DFT results

V2PtGa (P4/mmm); r2SCAN meta-GGA; electronic density of states N(E$_{F}$) with SO coupling: 0.73 per eV per atom
gold gallium silicide AuGaSi (C2/m, no. 12); r2SCAN meta-GGA; electronic density of states N(E$_{F}$) with SO coupling: 0.28 per eV per atom
strontium iridium silicide Sr$_{2}$Ir$_{12}$Si$_{7}$ (P$\bar{6}$, no. 174); r2SCAN meta-GGA; electronic density of states N(E$_{F}$) with SO coupling: 0.40 per eV per atom
Ni$_{2}$PtZn intermetallic (I4/mmm, no. 139); r2SCAN meta-GGA; electronic density of states N(E$_{F}$) with SO coupling: 0.81 per eV per atom; cohesive energy with SOC: 4.15 eV per atom
ScRhIrGa intermetallic (Pmmm, no. 47); r2SCAN meta-GGA; electronic density of states N(E$_{F}$) with SO coupling: 0.13 per eV per atom
Mg$_{2}$Ir$_{3}$In intermetallic (Cmmm, no. 65); r2SCAN meta-GGA; electronic density of states N(E$_{F}$) with SO coupling: 0.45 per eV per atom
La$_{3}$Pt$_{2}$Cu$_{4}$ intermetallic (C2/m, no. 12); r2SCAN meta-GGA; electronic density of states N(E$_{F}$) with SO coupling: 0.68 per eV per atom; cohesive energy with SOC: 4.76 eV per atom
sodium lithium gallium antimonide Na$_{2}$LiGaSb$_{2}$ (Ibam, no. 72); r2SCAN+rVV10; electronic density of states N(E$_{F}$) with SO coupling: 0.04 per eV per atom
Ba$_{2}$AgSn$_{2}$ intermetallic (C2/m, no. 12); r2SCAN meta-GGA; electronic density of states N(E$_{F}$) with SO coupling: 0.63 per eV per atom
Ca5Pd4Pt (P4/mmm); r2SCAN meta-GGA; electronic density of states N(E$_{F}$) with SO coupling: 0.29 per eV per atom
Ag$_{4}$Sn intermetallic (I4/m, no. 87); r2SCAN meta-GGA; electronic density of states N(E$_{F}$) with SO coupling: 0.26 per eV per atom
ThCu2Sn2 (P4/nmm); r2SCAN meta-GGA; electronic density of states N(E$_{F}$) with SO coupling: 0.22 per eV per atom
scandium tin nitride Sc$_{3}$SnN (Cmmm, no. 65); r2SCAN meta-GGA; electronic density of states N(E$_{F}$) with SO coupling: 0.48 per eV per atom
sodium thallium uranium sulfide NaTl$_{3}$U$_{2}$S$_{6}$ (C2/m, no. 12); r2SCAN+rVV10; electronic density of states N(E$_{F}$) with SO coupling: 0.48 per eV per atom
Zr$_{2}$MnOs$_{3}$ intermetallic (R$\bar{3}$m, no. 166); r2SCAN meta-GGA; electronic density of states N(E$_{F}$) with SO coupling: 0.69 per eV per atom; cohesive energy with SOC: 6.75 eV per atom
LaY$_{2}$Mg$_{3}$Ir$_{2}$Pt (Amm2, no. 38); r2SCAN meta-GGA; electronic density of states N(E$_{F}$) with SO coupling: 0.50 per eV per atom; cohesive energy with SOC: 4.67 eV per atom